First-principles data

[LAK on r2SCAN geometries] amorphous InGaZnO₄ quenched at 270 K/ps, Ga atom (neighbours O at 1.80, 1.81 and 1.90 Å; nearest metal Ga at 2.83 Å; 1.53 Å from the defect) with the most spin in its sphere at an O vacancy (charge +1; the missing O was bonded to 1 In and 2 Ga; nearest metals Ga at 1.5 Å, Ga at 1.7 Å, In at 2.4 Å, In at 3.4 Å and In at 3.7 Å) (remark: a learned potential made the glass; this form is never the stable one in HSE06): l = 0 component of the spin population in the atom's PAW augmentation sphere = 0.066 electrons, np↑ − np↓ within the atomic PAW sphere = 0.086 electrons, local d spin magnetization in the PAW sphere = 0.007 electrons